r²SCAN shifted to the HSE06 gap gives monoclinic Li$_4$PaS$_4$ (space group C2/m) a refractive index at long wavelengths of 1.95, an electronic permittivity of 3.81, a refractive index at 589 nm of 2.01, a birefringence at long wavelengths of 0.106, a birefringence at 589 nm of 0.128 and an onset of direct absorption at 1 per μm of 2.79 eV.

r²SCAN+U gives cubic Mg$_6$CrO$_8$ (space group Fm$\bar{3}$m) a quadrupole coupling size (Cr) of 39.6 MHz and a highest NQR line (Cr) of 19.8 MHz.